{"formula": "Th2Pt4BeSi3", "sg": "P-4m2", "xc": "r2SCAN", "optical absorption per unit volume of a small spherical particle in water between 400 and 700 nm [μm²/μm³]": 16, "optical absorption per unit volume of a small spherical particle in water between 700 and 1350 nm [μm²/μm³]": 7.1}
{"formula": "Y3CoC4", "sg": "Immm", "xc": "r2SCAN", "Vzz(Co) [×10²¹ V/m²]": 2.09, "(Vxx − Vyy)/Vzz at the Co site": 0.70, "modulus of the cobalt nuclear quadrupole coupling e²Qq/h [MHz]": 21.3, "highest nuclear quadrupole resonance frequency of cobalt [MHz]": 4.32, "Vzz(C) [×10²¹ V/m²]": -2.19, "(Vxx − Vyy)/Vzz at the C site": 0.64}
{"formula": "InP4N7", "sg": "Pmn21", "xc": "r2SCAN", "shear modulus [GPa]": 96.9, "elastic modulus [GPa]": 228, "ν": 0.18, "D_calc [g/cm^3]": 3.93, "bulk modulus of elasticity [GPa]": 118, "universal elastic anisotropy index": 0.07}
{"formula": "ordered GaSb0.5P0.5", "sg": "I-42d", "xc": "GW (G₀W₀@r2SCAN)", "computed E_gap [eV]": 1.6}
{"formula": "β-TiBr3", "sg": "P63/mcm", "xc": "r2SCAN+U+rVV10", "average Bader volume per Ti atom [Å3]": 9.9, "average Bader volume per Br atom [Å3]": 35.2}
{"formula": "YAgSnS3", "sg": "Pnma", "xc": "r2SCAN", "atomic volume [Å3/atom]": 24}
{"formula": "CaAg2Te2", "sg": "P-3m1", "xc": "r2SCAN+rVV10", "bulk-to-shear modulus ratio": 3.05, "vl [km/s]": 3.37, "transverse speed of sound [km/s]": 1.61, "average speed of sound [km/s]": 1.81, "T_Debye [K]": 179, "κph,min [W/m·K]": 0.41}
{"formula": "La3Pt4Ga4", "sg": "Immm", "xc": "r2SCAN", "computed E_gap [eV]": 0.0}